Computed values

the gas-phase dissociation SiCl3(NMe2) → SiCl3 + NMe2
functional: B2GP-PLYP-D3(BJ)//ωB97X-D3(BJ)
remark: not checked against measurements
ΔE_diss(0 K): 4.16 eV

clean Cu(111), reaction HfCpCl3 → Hf(C5H5)Cl2* + Cl* (HfCpCl3 = trichloro(cyclopentadienyl)hafnium) at a full inhibitor layer of butanethiol (bound by BuSH → C4H9S* + ½ H2; 6.1 per nm²), less one molecule per cell,, simulation cell cross-section 1.48 nm²
functional: r²SCAN+rVV10
reacting Hf-Cl distance at the transition state: 3.22 angstrom
reacting Cl-Cu distance at the transition state: 2.49 angstrom

4H-SiC [No. 186], chromium atom occupying a silicon lattice site, 4H polytype, charge -2, spin 2, on the quasi-cubic site of Si, about C3v symmetry, nucleus: Cr with 4 C at 2.05 to 2.07 Å, part of the defect and with the most spin
functional: r²SCAN on HSE06 geometries
∫(ρ↑ − ρ↓) dV over the atom's Voronoi cell: 3.236 electrons

gas-phase dissociative ionization e⁻ + GaH(NMe3) → Ga(NMe3)⁺ + H + 2 e⁻
functional: r²SCAN-D4//ωB97X-D3(BJ)
remark: not checked against measurements
thermochemical reaction threshold ΔE(0 K): 7.67 eV

Ta [No. 229], constant hydrostatic P = 8 GPa, tension ∥ [111], other σ_ij relaxed, σ and ε referenced to the state under P alone
functional: r²SCAN
remark: past the first instability in r2SCAN
[1-10] lateral strain at a longitudinal tensile strain of 37.5%: -9.0 %
[1-10] lateral strain at a longitudinal tensile strain of 40%: -9.6 %

otherwise H-terminated Si(001)-2×1, band of the Si-Cl stretch of Cl bonded to Si (mixed with the motion of the slab's own bonds; one mode per cell) at the reacting site before the step Cl* + H* → HCl(g) (with both atoms from the first of two neighbouring top atoms that aren't dimerised (SiH-Cl and GeH-H); each site atom also has an outer H), supercell cross-section 2.4 nm²
functional: r²SCAN+rVV10
wave number (harmonic): 532 cm^-1
harmonic frequency with H replaced by D: 525 cm^-1

Y-doped wurtzite Ga₀.₇₅Sc₀.₂₅N with Y on 4.17% of cation sites, 0 GPa, one Ga₃₄Sc₁₂Y₂N₄₈ quasirandom supercell, lowest of the unconstrained ferroelectric switching paths found, 48 formula units
functional: DFT-LDA
remark: not checked against measurements
energy barrier for polarization reversal: 85.0 meV per formula unit

the gas-phase ion-pair formation e⁻ + Hf(OiPr)2 → Hf(OiPr)⁺ + OiPr⁻ + e⁻
functional: B2GP-PLYP-D3(BJ)//ωB97X-D3(BJ)
remark: not checked against measurements
thermochemical reaction threshold ΔE(0 K): 9.47 eV